First-principles data

According to PBEsol on r²SCAN geometries, Y migration by the vacancy mechanism in Ru2Al3 (space group I4/mmm) (on Al's site, paired with a vacancy of Al, rich limits set by the pure elements or spontaneous vacancies, ignoring other compounds) (remark: the same calculation in r2SCAN missed its lab check; an upper bound; diffusion in real samples may be far faster) has a diffusion activation energy at the equilibrium vacancy concentration under Ru-rich conditions of 3.29 eV and a diffusion activation energy at the equilibrium vacancy concentration under Al-rich conditions of 4.40 eV.

At the DFT (r2SCAN) level, vacancy-mediated Ca diffusion in AlTi2C (space group P63/mmc, #194) (occupying the Al lattice site, associated with a missing Al atom) (remark: this method missed its lab check; a structure wasn't relaxed in its final electronic state; diffusion in real samples may be far faster) shows an activation energy for diffusion including the vacancy formation energy relative to bulk aluminum of 3.88 eV.

According to optB86b-vdW on r²SCAN geometries, Mo migration by the vacancy mechanism in OsAl (space group Pm-3m) (on Al's site, paired with a vacancy of Al, rich limits set by the pure elements or spontaneous vacancies, ignoring other compounds) (remark: the same calculation in r2SCAN missed its lab check; diffusion in real samples may be far faster) has a diffusion activation energy at the equilibrium vacancy concentration under Os-rich conditions of 6.90 eV and a diffusion activation energy at the equilibrium vacancy concentration under Al-rich conditions of 7.63 eV.

According to PBEsol on r²SCAN geometries, vacancy-mediated Ir diffusion in AlRu (space group Pm-3m, #221) (Ru sublattice, paired with V_Ru, rich limits at the elemental references or the onset of spontaneous vacancy formation, other compounds not considered) (remark: the same calculation in r2SCAN missed its lab check; diffusion in real samples may be far faster) has a diffusion activation energy at the equilibrium vacancy concentration under Ru-rich conditions of 4.45 eV and a diffusion activation energy at the equilibrium vacancy concentration under Al-rich conditions of 3.20 eV.

At the PBEsol on r²SCAN geometries level, La migration by the vacancy mechanism in ZrN (space group Fm-3m) (on Zr's site, paired with a vacancy of Zr, rich limits set by the pure elements or spontaneous vacancies, ignoring other compounds) (remark: the same calculation in r2SCAN missed its lab check; diffusion in real samples may be far faster) shows a diffusion activation energy at the equilibrium vacancy concentration under Zr-rich conditions of 7.27 eV and a diffusion activation energy at the equilibrium vacancy concentration under N-rich conditions of 4.30 eV.

According to PBEsol on r²SCAN geometries, Sc migration by the vacancy mechanism in ZrC (space group Fm-3m) (on Zr's site, paired with a vacancy of Zr, rich limits set by the pure elements or spontaneous vacancies, ignoring other compounds) (remark: the same calculation in r2SCAN missed its lab check; a lower path may be missing; diffusion in real samples may be far faster) has a diffusion activation energy at the equilibrium vacancy concentration under Zr-rich conditions of 12.07 eV and a diffusion activation energy at the equilibrium vacancy concentration under C-rich conditions of 11.10 eV.

According to DFT (r2SCAN), Fe migration by the vacancy mechanism in NbSi2 (space group P6222) (on Nb's site, paired with a vacancy of Nb, rich limits set by the pure elements or spontaneous vacancies, ignoring other compounds) (remark: this method missed its lab check; an upper bound; diffusion in real samples may be far faster) has a diffusion activation energy at the equilibrium vacancy concentration under Nb-rich conditions of 8.51 eV and a diffusion activation energy at the equilibrium vacancy concentration under Si-rich conditions of 6.90 eV.

At the PBEsol on r²SCAN geometries level, Ti migration by the vacancy mechanism in IrSi (space group Pnma) (on Ir's site, paired with a vacancy of Ir, axes b < a < c, rich limits set by the pure elements or spontaneous vacancies, ignoring other compounds) (remark: the same calculation in r2SCAN missed its lab check; an upper bound; diffusion in real samples may be far faster) shows a diffusion activation energy at the equilibrium vacancy concentration under Ir-rich conditions of 4.86 eV and a diffusion activation energy at the equilibrium vacancy concentration under Si-rich conditions of 3.41 eV.